ordered RhGe₀.₇₅Si₀.₂₅ (space group Pm) by r2SCAN => interband ε2 (0.5 eV) 20, interband ε2 (0.75 eV) 9.0, interband ε2 (1 eV) 8.0, interband ε2 (1.25 eV) 9.1, interband ε2 (1.5 eV) 10, interband ε2 (2 eV) 18
La₅SnSb₄ (space group I4/m) by r2SCAN+rVV10 => interband ε2 (3 eV) 10, interband ε2 (5 eV) 8.8